DFT results

We ran HSE06 on Ca2HgGe in Fm-3m and found that its theoretical band gap is 0.05 eV.
When AlMo3Y2 in P63/mmc is calculated with PBE, the theoretical band gap is 0.00 eV.
We ran HSEsol on CuK2Sb in Cmcm and found that its theoretical band gap is 1.71 eV.
When AlNaS2 in I4/mcm is calculated with HSEsol, the theoretical band gap is 4.32 eV.